We ran DD-PBE0 on HSE06 geometries on Sc on Zr's site next to interstitial H in monoclinic ZrO2 (P21/c) (charge -1, spin 1/2, about C1 symmetry, nucleus: O with 4 Zr at 2.14 to 2.29 Å, 2.21 Å from the atom with the most spin) (remark: this charge is never the stable one) and found that its isotropic ¹⁷O hyperfine coupling a is 0.91 MHz, its axial ¹⁷O hyperfine coupling b (A∥ = a + 2b) is -6.16 MHz, its quadrupole coupling eQVzz/h of ¹⁷O is -0.44 MHz and its net spin on the atom (in its Voronoi cell) is 0.066 electrons.
We ran PBEsol on HSE06 geometries on a calcium substitutional on aluminum paired with an aluminum-site vacancy in corundum (Al₂O₃) (charge -3, spin 1/2, about C1 symmetry, nucleus: O with 3 Al at 1.79 to 1.91 Å, 2.2 Å from the atom with the most spin) and found that its isotropic ¹⁷O hyperfine coupling a is -46.3 MHz, its axial ¹⁷O hyperfine coupling b (A∥ = a + 2b) is -41.7 MHz, its quadrupole coupling eQVzz/h of ¹⁷O is 5.47 MHz and its net spin on the atom (in its Voronoi cell) is 0.260 electrons.
When Si on Hf's site next to Sr on Hf's site in monoclinic HfO2 (P21/c) (charge -1, spin 1/2, about C1 symmetry, nucleus: O with 1 Si at 1.73 Å, 1 Hf at 2.26 Å and 1 Sr at 2.61 Å, 2.08 Å from the atom with the most spin) is calculated with PBEsol on HSE06 geometries (remark: this charge is never the stable one), the isotropic ¹⁷O hyperfine coupling a is -56.2 MHz, the axial ¹⁷O hyperfine coupling b (A∥ = a + 2b) is -68.0 MHz, the quadrupole coupling eQVzz/h of ¹⁷O is 6.83 MHz and the net spin on the atom (in its Voronoi cell) is 0.427 electrons.